Task: estimate the r2SCAN+rVV10 result for rhombohedral WNbS2Se2 [#160].
Answer: lowest ω_opt(Γ) (< 0 if imaginary) 24.38 cm⁻¹

Q: What does HSE06 give for cubic NbRuP [#216]?
A: The lowest ω_opt(Γ) (< 0 if imaginary) is 254.2 cm⁻¹.

Q: What does MACE-MPA-0 (machine-learned potential) give for orthorhombic Y2AgSn [#38]?
A: The lowest ω_opt(Γ) (< 0 if imaginary) is 63.34 cm⁻¹.

Q: What does optB88-vdW give for L1₂-ordered Pd3Ag (under biaxial strain of -2.25% in the (001) plane)?
A: The lowest ω_opt(Γ) (< 0 if imaginary) is 129.4 cm⁻¹.